First-principles data

crystal & method & remark & log₁₀ of the forward rate constant kf (s⁻¹) at 200 °C & log₁₀ of the forward rate constant kf (s⁻¹) at 300 °C & log₁₀ of the forward rate constant kf (s⁻¹) at 400 °C & lg(k_rev/s⁻¹) at 300 °C, site-normalised, unit coverages \\
\hline
TiHNCl* dissociation into TiHCl* and N* on the N/Ti-terminated TiN(100) surface & harmonic transition-state theory on optB88-vdW//rev-vdW-DF2 & the same calculation in rev-vdW-DF2 missed its lab check on barriers & -19.6 & -14.0 & -10.0 & 11.2 \\